At the r2SCAN+rVV10 with HSE06 band edges level, a lithium interstitial (Li_{i}) in rhombohedral Bi3SbTe6 (space group R-3m, #166) (ordered phase of the alloy, optimal growth conditions for incorporation, Li chemical potential -1.66 eV relative to its elemental reference) (remark: a lower state may be missing; not checked against measurements) shows an energy of formation for net charge +1 with the electron chemical potential at the VBM of -0.04 eV and a defect formation enthalpy with the Fermi energy at midgap of 0.31 eV.